DFT results

Within r2SCAN meta-GGA, neutral interstitial C in Ca4In2N (I41/amd, tetragonal) (28-atom supercell, referenced to the pure elements) (remark: doubtful: it includes the strain energy of another functional's geometry) is found to have an E_f of 2.3 eV.

A neutral Mo vacancy defect (site 2 of 2) in delta3-MoN (32-atom cell, N-rich growth conditions) was studied in DFT (PBEsol), where its E_f equals 0.1 eV.

A neutral Ga vacancy defect in ordered In0.75Ga0.25N (P3m1, trigonal) (32-atom supercell, referenced to the pure elements) was studied in MACE-MPA-0 (machine-learned potential), where its E_f equals 5.6 eV.

A neutral Hg antisite on the Zn site in ordered Hg0.5Zn0.5Se (R3m, rhombohedral) (28-atom supercell, referenced to the pure elements) was studied in PET-OMat-S (machine-learned potential), where its E_f equals 0.9 eV.

Neutral interstitial H in In3Ga2Sb2As3 (Cm, monoclinic) (30-atom supercell, referenced to the pure elements) was studied in PET-OMat-S (machine-learned potential), where its E_f equals 0.6 eV.

Within DFT (PBEsol), a neutral Cl vacancy in KCdCl3 (Pm-3m) (40-atom cell, from the pure elements) (remark: doubtful) is found to have an E_f of 2.4 eV.

A neutral Si interstitial in Ge5SiN8 (I-4) (28-atom cell, from the pure elements) was studied in TPSS (remark: doubtful: it includes the strain energy of another functional's geometry), where its E_f equals 5.5 eV.

Within DFT (PBEsol), a neutral Hf vacancy defect (next to 3 C and 3 N) in Hf2ZrCN2 (P3m1, trigonal) (24-atom supercell, referenced to the pure elements) is found to have an E_f of 5.3 eV.

Within MS2, a neutral Se interstitial in Bi3Sb3Se4Te5 (P1, triclinic) (30-atom supercell, referenced to the pure elements) (remark: doubtful: it includes the strain energy of another functional's geometry) is found to have an E_f of 0.6 eV.

A neutral Te vacancy defect (next to 3 Sb) in Ge2SbAsTe5 (P3m1, trigonal) (36-atom supercell, referenced to the pure elements) was studied in SevenNet-0 (machine-learned potential) (remark: doubtful: it includes the strain energy of another functional's geometry), where its E_f equals 1.0 eV.

Within DFT (PBE), a neutral Cu vacancy defect (next to 2 As, 8 Cu and 2 Sb) in ordered Cu2Sb0.5As0.5 (P4mm, tetragonal) (24-atom supercell, referenced to the pure elements) (remark: doubtful: it includes the strain energy of another functional's geometry) is found to have an E_f of -0.2 eV.

Within LDA+SOC, a neutral Si-on-Ge antisite (next to 3 Si and 1 Sn) in SnSi2Ge3 (P3m1) (24-atom cell, from the pure elements) (remark: doubtful: it includes the strain energy of another functional's geometry) is found to have an E_f of 0.1 eV.